1. hexagonal MoWRe6 [P-6m2], superlattice, 1/1 stacking: LDA electronic DOS in a window of about ±0.4 eV centered on the Fermi energy 0.987 states/eV per atom